DFT results

A Si atom (bonded to H and 3 C) of intact adsorbed SiHMe3 on pristine am-InGaZnO4 surface (θ = 0.86 nm⁻²) was studied in r²SCAN on r²SCAN+rVV10 geometries (remark: one small patch, and a learned potential made the glass; at best metastable, as a reacted form is lower), where its atoms-in-molecules (AIM) charge on Si in the ground state equals 2.73 e, its Bader atomic charge q(Si) in the core-hole final state, hole charge counted equals 1.76 e and its gain in QTAIM electron population of the adsorbate due to the core hole (exaggerates the charge transfer) equals 0.16.

the reaction SiCl2I* → SiClI* + Cl* on Si-terminated TiSi(210) (axes b < c < a) was studied in optB88-vdW//rev-vdW-DF2 (remark: the same calculation in rev-vdW-DF2 missed its lab check), where its activation energy (Ea) relative to the adsorbed reactant state equals 0.13 eV.

Within ωB97M-V/SMD//B3LYP-D4 with no outer waters and a literature proton hydration energy, the aqueous equilibrium [VO(OH)(H2O)4]²⁺ ⇌ [VO2(H2O)4]⁺ + H⁺ (remark: this method missed its lab check; the method's mean absolute error on like measurements is 4.1 log units) is found to have an acidity constant pK_a at 25 °C of -12.1 and a ΔG°_rxn(25 °C) of -69.1 kJ/mol.

Within DD-r²SCAN, a Tc atom occupying a Mg lattice site in B1 MgO (most stable geometry for each charge state) (remark: the supercell may bias an open shell's anisotropy; not checked against measurements) is found to have a minimum dE_f/dε over defect orientations for biaxial tensile strain in the (001) plane, charge state 0 of -64 meV/%, an upper bound over defect orientations of the formation energy change per unit tensile biaxial strain in the (001) plane, defect charge 0 of -33 meV/%, a rate of change of the formation energy with uniaxial-stress tensile strain along [110], q = 0, lowest value over orientations of -30 meV/% and a strain sensitivity of the defect formation energy under [110] uniaxial tensile stress, signed maximum over orientations (q = 0) of -15 meV/%.

dissociative ionization of gaseous W(CO)4(OH2) by electron impact to give W(CO)3(OH2) + CO⁺ + 2 e⁻ was studied in r²SCAN-D4//ωB97X-D3(BJ) (remark: not checked against measurements), where its thermochemical threshold at 0 K equals 15.92 eV.

Within B3LYP-D4/C-PCM, the SiO2 model cluster Si(OH)2F-OSi(OH)3 at the second intermediate of its silicon–oxygen bond cleavage by NH3 in aqueous medium (3 further explicit waters, etchant at 1 mol/L, associative path; at this point: adduct) is found to have a r(Si–O_leaving) of 1.712 Å, a new Si–N bond length of 1.959 Å and an angle between the newly bound group and the leaving group at the reaction center of 88 degrees.

Co solute in MoP (P-6m2) (chemical potentials bounded by the elemental phases or spontaneous vacancy formation, competing compounds not considered) was studied in RPBE on r²SCAN geometries (remark: the same calculation in r2SCAN missed its lab check), where its Mo-rich equilibrium activation enthalpy of diffusion via V_Mo, with its most stable site as the zero of energy equals 5.59 eV and its equilibrium activation energy Q for diffusion via Mo vacancies in the P-rich limit, measured from its lowest-energy site equals 4.33 eV.

An In atom (neighbours O at 2.15, 2.16, 2.17, 2.23, 2.26 and 2.34 Å; nearest metal Ga at 3.10 Å; 4.9 Å from the defect) at an O vacancy holding one H (charge 0; as H on metal; the missing O was bonded to 2 Ga and 1 Zn; nearest metals Ga at 1.7 Å, Ga at 2.0 Å, Zn at 2.2 Å, Ga at 3.3 Å and Ga at 3.3 Å) in non-crystalline In–Ga–Zn oxide with [In]:[Ga]:[Zn] = 1:4:1 was studied in HSE06 on r²SCAN geometries (remark: not checked against measurements; a learned potential made the glass; it may ionize in a larger cell; this method's Ga and In couplings were 30 to 70% too small in two measured radicals; the isotropic part lacks core polarization; this form is never the stable one in HSE06), where its isotropic ¹¹⁵In HFCC equals 259 MHz, its ¹¹⁵In HFCC (smallest-magnitude principal component) equals 256 MHz, its ¹¹⁵In hyperfine coupling tensor principal component (intermediate in magnitude) equals 257 MHz and its ¹¹⁵In hyperfine interaction along the principal axis of strongest coupling equals 266 MHz.

Within rev-vdW-DF2//r²SCAN+rVV10, the reaction S(g) → S(surface) on bare NiAl(110) following sulfur adsorption, 17.3 × 10¹⁴ cm⁻² S added (periodic surface cell, 0.92 nm² in area) (remark: r2SCAN+rVV10 missed its lab check; a rebuilt layer, which a real surface needn't reach; r2SCAN+rVV10's magnetism here may be an artefact) is found to have a mean ΔE_rxn from zero up to this coverage of -4.33 eV.

The reaction Si-C + CH3OH → Si-OCH3 + H-C of one molecule with one Si-C bond in amorphous Si36N22C28H54 (SiCN:H, [H] = 39 at.%) (bare network before the molecule enters, at one typical 1.9 Å bond between the target Si center with 1 N and 3 C ligands and a leaving C connected to 1 H and 3 Si at 104, 110 and 121 degrees to that bond) was studied in r²SCAN+rVV10 (remark: the glass is a bond-switching model), where its attacked-Si Bader charge equals 2.82 e and its Bader charge of the leaving carbon equals -2.09 e.

Within r²SCAN on r²SCAN+rVV10 geometries, a freestanding Hf0.5Zr0.5O2 membrane with (001) faces and 6 cation layers, derived from the polar oIII polymorph (Pca2_1) (polar c axis, layer-by-layer Hf/Zr ordering, coverage of 3 H2O on each face with 1 H⁺ relocated from the positive to the negative face, both per 26 Å²) (remark: not checked against measurements; rough, as the bare film leaves this phase) is found to have a change in total energy per cell when the adsorbate-free film takes up H2O (negative if stabilizing) of -7.120 eV.

the step in which adsorbed CH2CHO and adsorbed O react to give adsorbed CH2CO and adsorbed OH on Mo(110) was studied in harmonic transition-state theory on optB88-vdW//rev-vdW-DF2 (remark: the same calculation in rev-vdW-DF2 missed its lab check on barriers), where its log10 of the forward reaction rate per site in s⁻¹ at unit coverages and 200 °C equals -3.4, its log10 of the forward reaction rate per site in s⁻¹ at unit coverages and 300 °C equals -0.5, its log10 of the forward reaction rate per site in s⁻¹ at unit coverages and 400 °C equals 1.6 and its log10(k_rev/s⁻¹) at 300 °C, per site at unit coverages equals 6.5.